Formula	Space group	System	Functional	Remark	⁴⁷Ti quadrupolar coupling constant [MHz]	∫(ρ↑ − ρ↓) dV over the atom's Voronoi cell [electrons]
anatase TiO2	I41/amd	vacancy of O next to a vacancy of Ti, charge -1, spin 1/2, about Cs symmetry, nucleus: Ti with 6 O at 1.80 to 2.18 Å, 1.98 Å from the atom with the most spin, mean of 2 alike	r2SCAN on HSE06 geometries	this charge is never the stable one	-15.3	-0.029